RPBE//rev-vdW-DF2 gives the reaction Al(N(CH3)2)2(CH3)* → Al(N(CH3)2)(CH3)* + N(CH3)2* on Al-terminated Al3Ta(110) a transition-state energy relative to the adsorbed reactant of 0.87 eV and an ETS − E(gas-phase reactant) of -0.46 eV.
rev-vdW-DF2 predicts that the reaction chd* → cyclo[CH2CHCHCHCHCH]* + H* on Si-terminated Mo3Si(110) (chd: 1,3-cyclohexadiene) (remark: this method missed its lab check) has a transition-state energy relative to the adsorbed reactant of 0.73 eV and an ETS − E(gas-phase reactant) of -0.70 eV.
rev-vdW-DF2 gives the reaction Ru(acac)3* → Ru(CH3C(O)CHC(CH2)O)(acac)2* + H* on Ru(0001) precovered with 3.8 NH per nm² (1.59 nm² cell, acac: acetylacetonate) (remark: this method missed its lab check on clean surfaces' barriers) a transition-state energy relative to the adsorbed reactant of 0.13 eV and a ΔETS relative to the clean surface (gas-phase reference for both) of 0.97 eV.
optB88-vdW//rev-vdW-DF2 predicts that the reaction Ti(CH3CH(CH3)O)2* → Ti(CH3CH(CH3)O)* + CH3CH(CH3)O* on N/Ti-terminated TiN(100) (remark: the same calculation in rev-vdW-DF2 missed its lab check) has a transition-state energy relative to the adsorbed reactant of 2.09 eV.
rev-vdW-DF2 predicts that dissociation of adsorbed SiF2 into adsorbed SiF and an adsorbed F atom on Ni-terminated δ-Ni2Si(100) (axes b < a < c) (remark: this method missed its lab check) has a transition-state energy relative to the adsorbed reactant of 0.89 eV and an ETS − E(gas-phase reactant) of -1.35 eV.
rev-vdW-DF2 predicts that the elementary step SiH2SiH2* → 2 SiH2* on TiSi(210) with Si termination (indexed with b < c < a) (remark: this method missed its lab check; the saddle has no imaginary mode on a rigid slab) has a transition-state energy relative to the adsorbed reactant of 0.79 eV.
optB88-vdW//rev-vdW-DF2 gives the dissociation of adsorbed SiClN(CH3)2 into adsorbed N(CH3)2 and SiCl on Si-terminated ZrSi2(021) (lattice parameters c < a < b) (remark: the same calculation in rev-vdW-DF2 missed its lab check) a transition-state energy relative to the adsorbed reactant of 0.41 eV.
r2SCAN+rVV10//rev-vdW-DF2 gives the elementary step SiCl3I* + * → SiCl3* + I* on NiSi2(111) with Si termination (remark: the same calculation in rev-vdW-DF2 missed its lab check) a transition-state energy relative to the adsorbed reactant of 0.54 eV and an ETS − E(gas-phase reactant) of 0.03 eV.
rev-vdW-DF2 gives the reaction B2* → 2 B* on Al/Ni-terminated NiAl(110) (remark: this method missed its lab check; the surface itself rearranges; the saddle has no imaginary mode on a rigid slab) a transition-state energy relative to the adsorbed reactant of 1.02 eV.
rev-vdW-DF2 gives the transfer of one hydrogen atom from adsorbed CH3 to the Mo/N-terminated β-Mo2N(001) surface to leave adsorbed CH2 (remark: this method missed its lab check) a transition-state energy relative to the adsorbed reactant of 0.64 eV.
optB88-vdW//rev-vdW-DF2 predicts that the elementary step CH3N(CH)CH2CN(CH3)CH3* + * → CH3N(C)CH2CN(CH3)CH3* + H* on Ni(111) (remark: the same calculation in rev-vdW-DF2 missed its lab check) has a transition-state energy relative to the adsorbed reactant of 0.36 eV.
r2SCAN+rVV10//rev-vdW-DF2 predicts that H elimination from cyclo[C(CH)CCHCHCH]* to give cyclo[C(CH)CCCHCH]* + H* on the Si-terminated (011) face of IrSi (b < a < c) (remark: the same calculation in rev-vdW-DF2 missed its lab check) has a transition-state energy relative to the adsorbed reactant of 1.40 eV.
r2SCAN+rVV10//rev-vdW-DF2 predicts that the reaction CCHCHCC* → CHCHCC* + C* on Al/Rh-terminated RhAl(110) (remark: the same calculation in rev-vdW-DF2 missed its lab check; the barrier may be too low, as DFT didn't follow the whole path) has a transition-state energy relative to the adsorbed reactant of 1.99 eV.
RPBE//rev-vdW-DF2 gives the elementary step AlH3Cl* → AlH2Cl* + H* at the Al/Ir-terminated (110) surface of IrAl (remark: a bond is so stretched that an adsorbate may be little more than its pieces; the barrier may be too low, as DFT didn't follow the whole path) a transition-state energy relative to the adsorbed reactant of 0.12 eV.
rev-vdW-DF2 gives the fragmentation of adsorbed CH3NH into CH3 and NH adspecies on Si-terminated Mo5Si3(110) (remark: this method missed its lab check) a transition-state energy relative to the adsorbed reactant of 2.40 eV.
RPBE//rev-vdW-DF2 gives the elementary step CH4* + * → CH3* + H* on Mo(110) a transition-state energy relative to the adsorbed reactant of 1.06 eV and an ETS − E(gas-phase reactant) of 1.14 eV.
r2SCAN+rVV10//rev-vdW-DF2 predicts that RuO* dissociation to Ru* and O* on the Al-terminated RuAl(100) surface (remark: the same calculation in rev-vdW-DF2 missed its lab check; the program warned about an electronic state) has a transition-state energy relative to the adsorbed reactant of 0.56 eV.
optB88-vdW//rev-vdW-DF2 gives the elementary step SiH2I2* + * → SiH2I* + I* on NbSi2(10-12) with Si termination (remark: the same calculation in rev-vdW-DF2 missed its lab check; an adsorbate has partly split; it probably has a faster way to split) a transition-state energy relative to the adsorbed reactant of 0.02 eV.
rev-vdW-DF2 gives the elementary step CH3CCHCCH2* → CH3CCHCCH* + H* at the Co/Si-terminated (100) surface of CoSi (remark: this method missed its lab check) a transition-state energy relative to the adsorbed reactant of 0.29 eV.
optB88-vdW//rev-vdW-DF2 gives the elementary step CH2CH* → CH2C* + H* on Si-terminated MoSi2(10-11) (hexagonal phase) (remark: the same calculation in rev-vdW-DF2 missed its lab check) a transition-state energy relative to the adsorbed reactant of 1.19 eV.
rev-vdW-DF2 gives Ir(c-CCHCHCHCH)(CH2CHCHCH2)* → Ir(CH2CHCHCH2)* + c-CCHCHCHCH* on Ir(111) (remark: this method missed its lab check; the saddle has no imaginary mode on a rigid slab) a transition-state energy relative to the adsorbed reactant of 1.17 eV.
RPBE//rev-vdW-DF2 predicts that the fragmentation of adsorbed Ti(CH2)Cl3 into TiCl3 and CH2 adspecies on Al-terminated Al3Ti(110) has a transition-state energy relative to the adsorbed reactant of 0.65 eV.
optB88-vdW//rev-vdW-DF2 predicts that the reaction Ru(Me-amd)(CO)2* → Ru(Me-amd)(CO)* + CO* on Ru/Si-terminated CsCl-type RuSi(110) (Me-amd: N,N'-dimethylacetamidinate) (remark: the same calculation in rev-vdW-DF2 missed its lab check) has a transition-state energy relative to the adsorbed reactant of 0.78 eV.
optB88-vdW//rev-vdW-DF2 predicts that NHNH* → 2 NH* on Hf/N-terminated HfN(100) (remark: the same calculation in rev-vdW-DF2 missed its lab check; the program warned about an electronic state) has a transition-state energy relative to the adsorbed reactant of 1.02 eV and an ETS − E(gas-phase reactant) of -2.20 eV.
RPBE//rev-vdW-DF2 gives the reaction Si(CH3)2(N(C(CH3)(NCH(CH3)2))(CH(CH3)2))* → iPr-amd* + Si(CH3)2* on Cu(111) (iPr-amd: N,N'-diisopropylacetamidinate) a transition-state energy relative to the adsorbed reactant of 0.92 eV.
optB88-vdW//rev-vdW-DF2 predicts that the reaction Al(CH2CHCH2)(N(CH3)2)* → Al(N(CH3)2)* + CH2CHCH2* on Al/Co-terminated CoAl(110) (remark: the same calculation in rev-vdW-DF2 missed its lab check) has a transition-state energy relative to the adsorbed reactant of 0.28 eV.
rev-vdW-DF2 predicts that the reaction CC(O)O* → CO2* + C* on Rh(211) (remark: this method missed its lab check) has a transition-state energy relative to the adsorbed reactant of 0.88 eV.
r2SCAN+rVV10//rev-vdW-DF2 predicts that the elementary step SiHI2* → SiHI* + I* on the Si-terminated (011) surface of MnP-type RhSi (axes b < a < c) (remark: the same calculation in rev-vdW-DF2 missed its lab check) has a transition-state energy relative to the adsorbed reactant of 0.03 eV.
rev-vdW-DF2 predicts that the elementary step Ta(CH3)3Cl* + * → Ta(CH3)3* + Cl* on TaSi2(10-12) with Si termination (remark: this method missed its lab check) has a transition-state energy relative to the adsorbed reactant of 0.35 eV.
rev-vdW-DF2 predicts that NH2NH* dissociation into NH2* and NH* on W(110) (remark: this method missed its lab check) has a transition-state energy relative to the adsorbed reactant of 0.39 eV.
RPBE//rev-vdW-DF2 predicts that CHCCHO* dissociation into HCO* and CHC* on Co(0001) has a transition-state energy relative to the adsorbed reactant of 0.77 eV and an ETS − E(gas-phase reactant) of -1.20 eV.
optB88-vdW//rev-vdW-DF2 gives the reaction Ti(CH3)* → Ti* + CH3* on Si-terminated C49-TiSi2(021) (axes a < c < b) (remark: the same calculation in rev-vdW-DF2 missed its lab check) a transition-state energy relative to the adsorbed reactant of 1.12 eV.